Computed values

orthorhombic ordered In<sub>0.5</sub>Ga<sub>0.5</sub>P (Pmmn); DFT-PBEsol; enthalpy of formation 0.01 eV atom⁻¹
rhombohedral Ti<sub>4</sub>CrFe<sub>2</sub>Cu (R3m); DFT-r2SCAN (remark: doubtful: it includes the strain energy of another functional's geometry); enthalpy of formation -0.06 eV atom⁻¹
monoclinic ordered SnS<sub>1.25</sub>Se<sub>0.75</sub> (Pm); PBE+D3(BJ); enthalpy of formation -0.46 eV atom⁻¹
ordered W<sub>0.5</sub>Mo<sub>0.5</sub>S<sub>2</sub>, two-dimensional structure; BLYP (remark: doubtful: it includes the strain energy of another functional's geometry); enthalpy of formation -0.82 eV atom⁻¹